Calculated properties

GeSi3O8 (space group C2/m), +2.25% biaxial strain in the (010) plane, other dimensions held | PBE | average electron effective mass 0.38 mₑ
Ti$_{3}$SnO$_{8}$ (space group #81) | PBEsol (remark: doubtful) | average electron effective mass 1.88 mₑ
GaBN$_{2}$ (space group #25), using the AlBN$_{2}$ cell parameters | rev-vdW-DF2 | average electron effective mass 0.49 mₑ
51R-SiC, ε$_{biax}$ = +0.5% in the (0001) plane | r2SCAN | average electron effective mass 0.47 mₑ [experiment: unstrained SiC (alpha, wurtzite, P63mc): electron mass 0.6 m_e (300 K)]
AlInO$_{3}$ (space group #161) | r²SCAN+D4 | average electron effective mass 0.30 mₑ
AlGaInP$_{3}$ (space group #156) | PBEsol | average electron effective mass 0.13 mₑ
AlGaS$_{3}$ (space group #12) | vdW-DF-C09 | average electron effective mass 0.19 mₑ
TiSiN$_{2}$O (space group #9) | PBEsol (remark: doubtful) | average electron effective mass 4.54 mₑ
Mo2S3Se, sheet, +0.5% biaxial strain in its plane | vdW-DF-cx | average electron effective mass 0.51 mₑ
ordered MoS$_{0.5}$Te$_{1.5}$ (space group #44) | optB88-vdW | average electron effective mass 0.67 mₑ
ordered NaCl$_{0.6}$Br$_{0.4}$ (space group #71) | PBE | average electron effective mass 0.36 mₑ
TlAgTeO$_{3}$ (space group #45) | r2SCAN | average electron effective mass 0.57 mₑ
anti-CdCl2-type Cs$_{2}$O (space group #166), ε$_{biax}$ = -2.4% in the (0001) plane | PBEsol | average electron effective mass 0.36 mₑ
Pb4SSe2Te (space group C2/m) | LDA (VWN) (remark: doubtful) | average electron effective mass 0.11 mₑ
Ta$_{2}$O$_{5}$ (space group #8), shear strain of +1.5% between the [010] and [001] directions | PBEsol | average electron effective mass 2.42 mₑ
CsCl-type AuCs, at 1 gigapascals | GLLB-SC | average electron effective mass 0.28 mₑ
SrAg4BaO4 (space group C2) | PBE | average electron effective mass 1.00 mₑ
Zr$_{3}$Ge$_{3}$N$_{8}$ (space group #44), [001] axis strained uniaxially by +2% | PBEsol | average electron effective mass 0.27 mₑ
ZnTe (space group #216) | AM05 | average electron effective mass 0.09 mₑ [experiment: electron mass 0.12 m_e (cubic (Td), single crystal)]
AlScO$_{3}$ (space group #12) | WC | average electron effective mass 1.33 mₑ
ZrSiC$_{2}$ (space group #156), ε$_{biax}$ = +0.8% in the (0001) plane | r2SCAN | average electron effective mass 0.76 mₑ
anti-K2NiF4-type Ca$_{4}$P$_{2}$O | GLLB-SC | average electron effective mass 0.34 mₑ
NaH$_{2}$As$_{3}$O$_{9}$ (space group #2), ε$_{biax}$ = +0.5% in the (001) plane | r²SCAN+rVV10 | average electron effective mass 0.51 mₑ
S (space group #152) | revPBE+D3 (remark: doubtful) | average electron effective mass 1.35 mₑ
C$_{5}$Si (space group #164) | PBEsol | average electron effective mass 0.48 mₑ
Sc$_{3}$GaO$_{6}$ (space group #146), ε$_{biax}$ = -2% in the (0001) plane | PBEsol | average electron effective mass 1.63 mₑ
NaGe$_{3}$P$_{3}$ (space group #26), ε$_{biax}$ = -3% in the (001) plane | PBE | average electron effective mass 0.37 mₑ
MgSn5O6 (space group Cm) | PBE (remark: doubtful) | average electron effective mass 0.45 mₑ
SbGaS$_{3}$ (space group #161), at 0.5 gigapascals | PBEsol (remark: doubtful) | average electron effective mass 0.88 mₑ
PbFCl (space group #194), [0001] axis strained uniaxially by +1% | SCAN (remark: doubtful) | average electron effective mass 0.42 mₑ
zinc-blende ZnS (space group #216), ε$_{biax}$ = -1.2% in the (001) plane | PBE | average electron effective mass 0.17 mₑ [experiment: unstrained ZnS (cubic, F-43m): electron mass 0.34 m_e]
VTa$_{3}$O$_{10}$ (space group #6), at 15 gigapascals | PBEsol (remark: doubtful) | average electron effective mass 2.03 mₑ